First-principles data

formula & space group & system & theory & remark & result \\
\hline
wurtzite AlN & P63mc & S on N's site next to S on N's site, in its lowest form at each charge & r2SCAN meta-GGA & its two charges lie on unlike sites or axes; not checked against measurements & acceptor ionization energy (0/−1) 4.82 eV; rate of change with pressure of E$_T$ − E$_V$ for the (0/-1) level 21 meV/GPa; pressure coefficient of E$_C$ − ε(0/-1) 21 meV/GPa \\
rutile SnO$_2$ & P4$_2$/mnm, No. 136 & palladium replacing tin ($\mathrm{Pd_{Sn}}$), lowest formation energy configuration for each q & HSE06 hybrid DFT & not checked against measurements & acceptor ionization energy (0/−1) 2.85 eV; rate of change with pressure of E$_T$ − E$_V$ for the (0/-1) level 30 meV/GPa; pressure coefficient of E$_C$ − ε(0/-1) 25 meV/GPa \\
zinc-blende ZnS & F-43m & N on S's site, net spin 1 μB at charge 0 and 0 μB at charge -1 & HSE06 hybrid DFT & - & acceptor ionization energy (0/−1) 0.26 eV; (0/−1) thermodynamic transition level below the conduction band edge 3.12 eV \\
ceria (CeO2) & - & cerium-site copper & DD-RSH-CAM & less sure for a partly filled d or f shell; r2SCAN misplaces the host's 4f levels; an unsure finite-size correction; this method missed its lab check & (+5/+4) thermodynamic transition level above the valence band edge 0.70 eV; (+5/+4) thermodynamic transition level below the conduction band edge 4.44 eV \\
tellurobismuthite (Bi$_2$Te$_3$) & - & potassium replacing bismuth ($\mathrm{K_{Bi}}$) & DD-RSH-CAM + a hydrogenic model with r²SCAN's band mass & spin-orbit coupling matters here, and is left out; this method missed its lab check & acceptor ionization energy (0/−1) 0.00 eV; (0/−1) thermodynamic transition level below the conduction band edge 0.70 eV; (−1/−2) thermodynamic transition level above the valence band edge 0.00 eV; (−1/−2) thermodynamic transition level below the conduction band edge 0.70 eV \\
4H-SiC & - & carbon self-interstitial neighboring a carbon self-interstitial ($\mathrm{C_{i}}$–$\mathrm{C_{i}}$), spin magnetic moments of 1 and 0 μB in charge states +1 and 0, respectively & DD-r²SCAN & - & (+1/0) thermodynamic transition level above the valence band edge 0.91 eV; donor ionization energy (+1/0) 2.59 eV \\
InAlP2 & P-4m2 & Rh on Al's site & DD-RSH-CAM & less sure for a partly filled d or f shell; a charge may not be stable; a lower state may be missing & (+2/+1) thermodynamic transition level above the valence band edge 0.05 eV; (+2/+1) thermodynamic transition level below the conduction band edge 2.32 eV \\
CuAu-ordered GaAlAs$_2$ & P$\bar{4}$m2, No. 115 & cobalt replacing gallium ($\mathrm{Co_{Ga}}$), chemically ordered alloy & r²SCAN with HSE06 band edges & less sure for a partly filled d or f shell; this method missed its lab check & acceptor ionization energy (0/−1) 0.22 eV; (0/−1) thermodynamic transition level below the conduction band edge 1.63 eV \\
Ge$_4$SeS$_3$ & P$\bar{1}$, No. 2 & phosphorus replacing selenium ($\mathrm{P_{Se}}$), chemically ordered alloy & DD-RSH-CAM & may be too deep; this method missed its lab check & acceptor ionization energy (0/−1) 0.22 eV; (0/−1) thermodynamic transition level below the conduction band edge 1.35 eV \\
rhombohedral BaTiO$_3$ & - & tantalum replacing barium ($\mathrm{Ta_{Ba}}$) & HSE06 hybrid DFT & spin-orbit coupling matters here, and is left out; less sure for a partly filled d or f shell; the host's gap is unsure & (+3/+2) thermodynamic transition level above the valence band edge 3.28 eV; (+3/+2) thermodynamic transition level below the conduction band edge 0.88 eV \\
Al$_8$SbAs$_7$ & F$\bar{4}$3m, No. 216 & iridium replacing aluminum ($\mathrm{Ir_{Al}}$), ordered alloy, 16e, local environment 3As+1Sb, average bond 2.49 Å & DD-RSH-CAM & spin-orbit coupling matters here, and is left out; less sure for a partly filled d or f shell; a charge may not be stable & (+2/+1) thermodynamic transition level above the valence band edge 0.18 eV; (+2/+1) thermodynamic transition level below the conduction band edge 1.61 eV \\
ferroelectric orthorhombic HfO$_2$ & - & tungsten replacing hafnium ($\mathrm{W_{Hf}}$), spin magnetic moments of 1 and 2 μB in charge states +1 and 0, respectively & HSE06 hybrid DFT & - & (+1/0) thermodynamic transition level above the valence band edge 3.43 eV; donor ionization energy (+1/0) 2.65 eV \\